| formula | theory | remark | result |
|---|---|---|---|
| tetragonal MoO₂(001) covered by rhombohedral Al₂O₃(011̄2) | r2SCAN+rVV10 | an idealized interface; this method failed its lab check | reciprocal of the relaxed-ion interface capacitance per unit area 1.5 m²/F; static EOT adder with relaxed ions 0.5 Å |
| Bi₂TeO₅(100) covered by Ti(101̄1) | r2SCAN+rVV10 | - | minimum atom–atom distance between film and substrate 1.91 Å; interface dipole potential 1.08 eV |
| ErS in contact with AlN(0001) | r2SCAN with HSE06 band edges | this method failed its lab check; 4f levels left out | Schottky barrier to the conduction band 1.62 eV; Schottky barrier to the valence band 3.99 eV |
| amorphous Ti0.8Nb0.2O2.1 on GaN | r2SCAN with hybrid band edges | a learned potential made the glass; this method failed a lab check: barrier for electrons | conduction band discontinuity ΔEc (positive if higher in Ti₀.₈Nb₀.₂O₂.₁) 0.697 eV |